Calculated properties

At the transition-state theory on HSE06-D3(BJ)//r²SCAN+rVV10 level, the reaction [C8H17O3P]H* + MoCl5 → [C8H17O3P]MoCl4* + HCl at a full inhibitor layer of octylphosphonic acid (bound by OctPO3H2 → OctPO3H2*; 4.5 per nm²), less one molecule per cell, on amorphous Al2O3 with 7.2 OH/nm² (surface cell area 1.11 nm², p = 10 Pa) (remark: not checked against measurements; a chelated product may be lower; from a constrained structure, not a true saddle; one patch of a glass that a learned potential made; the products lie above the transition state; the reference layer relaxed to a lower form; the separated products may be too high; the slab has a lower form; with estimated vibrations) shows a log10 of the net rate per site in s⁻¹, ignoring competing reactions (250 °C) of 3.7, a log10 of the net rate per site in s⁻¹, ignoring competing reactions (400 °C) of 2.5 and a log10 of the net rate per site in s⁻¹, ignoring competing reactions (550 °C) of 1.7.

According to r²SCAN+rVV10, an inhibitor layer of dichlorodimethylsilane (bound by SiMe2Cl2 + H* → SiC2H6Cl* + HCl) on amorphous HfO2 with 6.7 OH/nm² (1.19 nm² surface unit cell, packing density 0.8 molecules/nm²) (remark: one patch of a glass that a learned potential made) has a highest occupied level of the slab (relative to vacuum) of -6.06 eV and a lowest unoccupied level of the slab (relative to vacuum) of -1.77 eV.

According to optB88-vdW//r²SCAN+rVV10, the reaction Ru(tmm)(CO)3 → Ru(tmm)(CO)2* + CO* (Ru(tmm)(CO)3 = tricarbonyl(trimethylenemethane)ruthenium) at a full inhibitor layer of butylsilane (bound by SiH3(nBu) → SiC4H10* + H2; 6.3 per nm²) on bare Ru(0001) (1.57 nm² cell) (remark: not checked against measurements; from a constrained structure, not a true saddle; other bonds change too; the inhibitors move aside, over an unknown barrier; the reference layer relaxed to a lower form) has a transition-state energy (relative to the separated reactants) of 7.23 eV, an activation barrier (from the adsorbed state) of 7.72 eV and a shift of the transition-state energy by the inhibitor (inhibited less uninhibited surface, each at its best site) of 10.38 eV.

According to transition-state theory on rev-vdW-DF2//r²SCAN+rVV10, the reaction Ru(EtCp)2 → C14H17Ru* + H* (by C-H scission, on the surface's metal atoms; Ru(EtCp)2 = bis(ethylcyclopentadienyl)ruthenium) at a full inhibitor layer of (dimethylamino)trimethylsilane (bound by SiMe3(NMe2) + H* → SiC3H9* + C2H7N; 2.5 per nm²), less one molecule per cell, on disordered RuO2 layer on Ru(0001), with 3.8 OH per nm² (a model of ruthenium's native oxide) (1.57 nm² cell, gas at 10 Pa) (remark: not checked against measurements; from a constrained structure, not a true saddle; its electronic state is in doubt; one patch of a glass that a learned potential made; with estimated vibrations) has a log10 of the rate constant of the reaction from the adsorbed state in s⁻¹ (250 °C) of 5.8 and a log10 of the forward rate per site in s⁻¹, ignoring the reverse reaction (250 °C) of -2.1.